First-principles data

crystal; system; functional; remark; result
C occupying one Si site near the interface between (11̄00)-oriented 4H-SiC and its SiO₂ overlayer; 4H-SiC side of interface 1, depth 2.0 Å, site with 4 C neighbors; HSE06; one site in one model; "total spin magnetic moment (q = +1) 1 μB; nearest-neighbour distance of the C atom (C–C), q = +1 1.497 Å; IAO charge on the carbon atom (q = +1) 0.20 e; maximum on-site spin moment from Hirshfeld partitioning, on C, charge state +1 0.59 μB"
V_O + NH near the interface of a-SiO₂ on a-InGaZnO₄ (model no. 2); 1.2 Å from interface 1 on the amorphous InGaZnO₄ side; HSE06; one site in one model; "total spin magnetic moment (q = +1) 1 μB; maximum on-site spin moment from Hirshfeld partitioning, on N, charge state +1 0.73 μB"
N dangling bond (backed by two Si) near the interface of SiO2 on Si3N4 (model 2); 1.2 Å from interface 2 on the amorphous Si₃N₄ side; HSE06; one site in one model; "total spin magnetic moment (q = 0) 1 μB; d_min of the N atom (bond to Si, q = 0) 1.722 Å; IAO charge on the nitrogen atom (q = 0) -0.83 e; maximum on-site spin moment from Hirshfeld partitioning, on N, charge state 0 0.64 μB"
interstitial H near the interface of ZrO₂/SiO₂ on Si(001); 1.7 Å into the amorphous SiO2 from interface 1, the upper (001) face of Si against SiO2, bonded to 1 O at charge +1, bonded to 1 Si at charge -1; HSE06; "one site in one model; its depth differs with its charge"; "total spin magnetic moment (q = -1) 0.00 μB; d_min of the H atom (bond to Si, q = -1) 1.446 Å; IAO charge on the hydrogen atom (q = -1) -0.16 e"
Cl adatom on freestanding monolayer β-antimonene; -; HSE06; such sites, shapes and spins missed their lab check; "total magnetic moment (spin only) in charge state +1 0.0 μB; d_NN(Cl–Sb), q = +1 2.35 Å; vertical distance of Cl above the outermost atomic plane, charge +1 1.57 Å; Bader charge of Cl for the defect in charge state +1 -0.54 e; total magnetic moment (spin only) in charge state 0 1 μB; d_NN(Cl–Sb), q = 0 2.49 Å"
V_O with added Cl near the a-HfO₂/a-In₂O₃ interface; 2.4 Å from interface 1 on the amorphous In₂O₃ side; HSE06; one site in one model; "total spin magnetic moment (q = +3) 0.00 μB; d_min of the Cl atom (bond to O, q = +3) 1.63 Å; IAO charge on the chlorine atom (q = +3) 0.45 e"
Se monovacancy in a freestanding 1T-phase HfSe₂ monolayer; -; HSE06; such sites, shapes and spins missed their lab check; total magnetic moment (spin only) in charge state +2 0.0 μB
an adatom of H on free-standing monolayer 1T-SnS2; -; HSE06; such sites, shapes and spins missed their lab check; "total magnetic moment (spin only) in charge state +1 0.0 μB; d_NN(H–S), q = +1 1.35 Å; vertical distance of H above the outermost atomic plane, charge +1 1.17 Å; Bader charge of H for the defect in charge state +1 0.07 e; total magnetic moment (spin only) in charge state 0 1 μB; d_NN(H–S), q = 0 1.36 Å"
V_O near the a-Al₂O₃/a-InGa₃Zn₂O₈ interface; 5.0 Å from interface 2 in a-InGa₃Zn₂O₈, coordinated by 2 Ga and 2 Zn; HSE06; one site in one model; "total spin magnetic moment (q = +1) 1 μB; nearest Zn–Zn spacing across the vacancy for q = +1 2.89 Å; maximum on-site spin moment from Hirshfeld partitioning, on Zn, charge state +1 0.28 μB"
V_O with added Cl near the a-HfO₂/a-In₃GaZn₂O₈ interface; 0.1 Å from interface 1 on the amorphous HfO₂ side; HSE06; one site in one model; "total spin magnetic moment (q = +1) 0.00 μB; d_min of the Cl atom (bond to Zn, q = +1) 2.339 Å; IAO charge on the chlorine atom (q = +1) -0.34 e"
single Cl atom on free-standing nanoporous graphene (one hexagon of six C atoms removed, 6 pore-edge atoms substituted by N); saddle-point configuration for penetration; HSE06-D3(BJ) on r2SCAN+rVV10 geometries; -; magnetic moment from the integrated net spin density 1 μB
interstitial H near the interface of SiO2 on Si(001) under 1.5% biaxial tension; 5.5 Å into the amorphous SiO2 from interface 1, bonded to 1 O at charge +1, bonded to 1 Si at charge -1; HSE06; one site in one model; "total spin magnetic moment (q = +1) 0.00 μB; d_min of the H atom (bond to O, q = +1) 1.045 Å; IAO charge on the hydrogen atom (q = +1) 0.40 e"
V_O with added H near the a-Al₂O₃/a-InGaZnO₄ interface; 2.0 Å from interface 2 on the amorphous Al₂O₃ side; HSE06; "one site in one model; the passivant doesn't stay bonded at the defect"; "total spin magnetic moment (q = +3) 0.00 μB; d_min of the H atom (bond to O, q = +3) 0.957 Å; IAO charge on the hydrogen atom (q = +3) 0.40 e"
an O vacancy with added 2 H near the interface of amorphous HfO2 on amorphous InGaZn4O7; 0.2 Å into the amorphous HfO2 from interface 1; HSE06; one site in one model; "total spin magnetic moment (q = +1) 1 μB; maximum on-site spin moment from Hirshfeld partitioning, on H, charge state +1 0.17 μB"
Si_In-H complex near the amorphous Al₂O₃/bixbyite In₂O₃(001) interface; in bixbyite In₂O₃, 3.7 Å from interface 1; HSE06; one site in one model; total spin magnetic moment (q = +2) 0.00 μB
an adatom of Si on free-standing monolayer 2H-MoSe2; -; HSE06; "the same atoms are lower as another defect; such sites, shapes and spins missed their lab check"; "total magnetic moment (spin only) in charge state -1 1 μB; d_NN(Si–Se), q = -1 2.39 Å; vertical distance of Si above the outermost atomic plane, charge -1 1.87 Å; Bader charge of Si for the defect in charge state -1 0.51 e"
interstitial H near the interface of Al2O3 on Si(001); 1.5 Å into the amorphous Al2O3 from interface 2, the lower (001) face of Si against Al2O3, bonded to 1 O at charge +1, bonded to 1 Si at charge -1; HSE06; "one site in one model; its depth differs with its charge"; "total spin magnetic moment (q = -1) 0.00 μB; d_min of the H atom (bond to Si, q = -1) 1.536 Å; IAO charge on the hydrogen atom (q = -1) -0.20 e"
an extra Zn atom in amorphous SiOₓ with x = 1.5; charge 0, mean over cells' lowest sites; r2SCAN; the glass is a bond-switching model; spin moment of the whole cell (N↑ − N↓) 0 μB
isolated Se atom on a suspended pristine bilayer of hexagonal SiO₂; saddle-point configuration for penetration; HSE06-D3(BJ) on r2SCAN+rVV10 geometries; -; "magnetic moment from the integrated net spin density 2 μB; theoretical band gap at Γ for a periodic sheet of 84 atoms 2.46 eV"
an N vacancy with added F near the interface of Si3N4 on Si(001); 0.1 Å into the Si from interface 1; HSE06; one site in one model; "total spin magnetic moment (q = +2) 0.00 μB; d_min of the F atom (bond to Si, q = +2) 1.658 Å; IAO charge on the fluorine atom (q = +2) -0.54 e"
hydrogen interstitial close to the amorphous HfO₂/amorphous InGa₃Zn₂O₈ interface; site in a-InGa₃Zn₂O₈ at 0.2 Å from interface no. 1, bound to 1 O in the +1 state and to 1 Hf plus 1 Zn in the -1 state; HSE06; one site in one model; "total spin magnetic moment (q = +1) 0.00 μB; d_min of the H atom (bond to O, q = +1) 0.977 Å; IAO charge on the hydrogen atom (q = +1) 0.39 e"
Ga dangling bond (backed by three N) with added F near the interface of SiO2 on the polar faces of Al0.25Ga0.75N; depth 0.5 Å in Al₀.₂₅Ga₀.₇₅N from interface 1 between metal-polar (0001) Al₀.₂₅Ga₀.₇₅N and SiO₂; HSE06; "one site in one model; the passivant doesn't stay bonded at the defect; the defect moves or rebonds away from this site"; "total spin magnetic moment (q = -2) 0.00 μB; d_min of the F atom (bond to Al, q = -2) 1.665 Å; IAO charge on the fluorine atom (q = -2) -0.57 e"
V_O near the a-Al₂O₃/a-SiO₂ interface; 2.6 Å from interface 1 in a-Al₂O₃, coordinated by 3 Al; HSE06; one site in one model; "total spin magnetic moment (q = -1) 1 μB; nearest Al–Al spacing across the vacancy for q = -1 2.60 Å; maximum on-site spin moment from Hirshfeld partitioning, on Al, charge state -1 0.38 μB"
V_O near the a-HfO₂/a-InGaZnO₄ interface; at a depth of 6.4 Å in amorphous InGaZnO₄ from interface 1, with 1 Ga, 2 In and 1 Zn nearest neighbors; HSE06; one site in one model; "total spin magnetic moment (q = +1) 1 μB; shortest distance between neighbouring atoms across the vacancy, Zn-In, charge state +1 3.14 Å; maximum on-site spin moment from Hirshfeld partitioning, on Zn, charge state +1 0.34 μB"
free-standing hexagonal BN monolayer with one N atom replaced by Sn; -; HSE06; such sites, shapes and spins missed their lab check; "total magnetic moment (spin only) in charge state +1 0.0 μB; d_NN(Sn–B), q = +1 2.28 Å; Bader charge of Sn for the defect in charge state +1 0.63 e; total magnetic moment (spin only) in charge state 0 1 μB; d_NN(Sn–B), q = 0 2.27 Å; Bader charge of Sn for the defect in charge state 0 0.27 e"
O on Se's site in free-standing monolayer WSe2 (2H) under 2% biaxial compression; -; HSE06; such sites, shapes and spins missed their lab check; "total magnetic moment (spin only) in charge state 0 0.0 μB; d_NN(O–W), q = 0 2.04 Å; Bader charge of O for the defect in charge state 0 -1.16 e"
Al₂O₃/GaN(0001) interface with a nearby nitrogen vacancy; depth 6.1 Å in GaN, interface 2 = N-polar (0001̄) GaN meeting Al₂O₃, 4 Ga nearest neighbours; HSE06; one site in one model; "total spin magnetic moment (q = +1) 0.00 μB; nearest Ga–Ga spacing across the vacancy for q = +1 3.18 Å"
an N dangling bond (backed by three Ga) with O in place of the N near the interface of Al2O3 on Al0.25Ga0.75N(0001); 1.2 Å into the Al0.25Ga0.75N from interface 2, the N face, (000-1), of Al0.25Ga0.75N against Al2O3; HSE06; one site in one model; "total spin magnetic moment (q = 0) 0.00 μB; d_min of the O atom (bond to Ga, q = 0) 1.913 Å; IAO charge on the oxygen atom (q = 0) -0.74 e"
one H atom on free-standing monolayer h-BN with a four-atom hole (one N and its three neighbours) whose 6 rim atoms are replaced by O; as landed; rev-vdW-DF2 on r2SCAN+rVV10 geometries; -; magnetic moment from the integrated net spin density 1 μB
O vacancy in the interfacial region of orthorhombic Hf₀.₅Zr₀.₅O₂(100) on amorphous SiO₂; 4.5 Å into orthorhombic Hf₀.₅Zr₀.₅O₂ from interface 2, site bonded to 1 Hf + 2 Zr; HSE06; one site in one model; "total spin magnetic moment (q = +1) 1 μB; shortest distance between neighbouring atoms across the vacancy, Hf-Zr, charge state +1 3.61 Å; maximum on-site spin moment from Hirshfeld partitioning, on Zr, charge state +1 0.29 μB"
H_ad–Zr_Mo complex, free-standing 2H-phase MoS₂ single layer; -; HSE06; "the same atoms are lower as another defect; the spin is unsure; such sites, shapes and spins missed their lab check"; total magnetic moment (spin only) in charge state +1 2 μB
oxygen vacancy with 2 incorporated hydrogen atoms near the interface of amorphous Al₂O₃ on amorphous InGaZn₄O₇; 6.4 Å from interface 1 on the amorphous InGaZn₄O₇ side; HSE06; "one site in one model; the passivant doesn't stay bonded at the defect"; total spin magnetic moment (q = +2) 0.00 μB